Calculated properties

formula	case	method	remark	result
gaseous CuCp(NH3)	name: ammine(cyclopentadienyl)copper	PBE0-D3(BJ)//ωB97X-D3(BJ)	not checked against measurements	vertical ionization energy 6.72 eV; adiabatic ionization energy 6.62 eV
gaseous SiPh(OMe)3	name: trimethoxy(phenyl)silane	B2GP-PLYP-D3(BJ)//ωB97X-D3(BJ)	not checked against measurements	vertical ionization energy 9.16 eV; adiabatic ionization energy 8.74 eV
gaseous TaCl4(SMe)	name: tetrachloro(methanethiolato)tantalum	B2GP-PLYP-D3(BJ)//ωB97X-D3(BJ)	not checked against measurements	vertical ionization energy 9.74 eV; adiabatic ionization energy 8.76 eV; vertical electron affinity 2.05 eV; adiabatic electron affinity 2.35 eV; anion vertical detachment energy 2.56 eV
gaseous Si(OH)3(OMe)	name: trihydroxy(methoxy)silane	CCSD(T)//ωB97X-D3(BJ)	not checked against measurements	vertical ionization energy 11.14 eV; adiabatic ionization energy 10.12 eV
gaseous BCl3(PMe3)	name: trichloro(trimethylphosphine)boron	r2SCAN-D4//ωB97X-D3(BJ)	not checked against measurements	vertical ionization energy 9.20 eV; adiabatic ionization energy (the cation is in loosely held pieces) 8.57 eV
gaseous [ZnF2]2	name: zinc difluoride dimer	ωB97M-V//ωB97X-D3(BJ)	probably too low, as the hole spreads too widely	vertical ionization energy 13.23 eV
gaseous GaS	name: gallium monosulfide	CCSD(T)//ωB97X-D3(BJ)	not checked against measurements	vertical ionization energy 9.40 eV; adiabatic ionization energy 8.92 eV; vertical electron affinity 2.73 eV; anion vertical detachment energy 2.77 eV
gaseous SnFBr	name: bromofluorotin	r2SCAN-D4//ωB97X-D3(BJ)	not checked against measurements	vertical ionization energy 10.10 eV; adiabatic ionization energy 9.98 eV; vertical electron affinity 1.29 eV; adiabatic electron affinity 1.49 eV; anion vertical detachment energy 1.60 eV
gaseous RhBr2	name: rhodium dibromide	ωB97M-V//ωB97X-D3(BJ)	not checked against measurements	vertical ionization energy 9.92 eV; vertical electron affinity 3.42 eV; adiabatic electron affinity 3.55 eV; anion vertical detachment energy 3.64 eV
gaseous TiFCl2	name: dichlorofluorotitanium	PBE0-D3(BJ)//ωB97X-D3(BJ)	-	vertical ionization energy 9.41 eV
gaseous BMe(OMe)	name: methoxo(methyl)boron	B2GP-PLYP-D3(BJ)//ωB97X-D3(BJ)	not checked against measurements	vertical ionization energy 7.34 eV; adiabatic ionization energy 5.65 eV; adiabatic electron affinity 0.06 eV; anion vertical detachment energy 0.31 eV
gaseous SiF2(SH)	name: difluoro(sulfanyl)silicon	CCSD(T)//ωB97X-D3(BJ)	not checked against measurements	vertical ionization energy 9.19 eV; adiabatic ionization energy 7.88 eV; vertical electron affinity 1.51 eV; adiabatic electron affinity 2.34 eV; anion vertical detachment energy 3.04 eV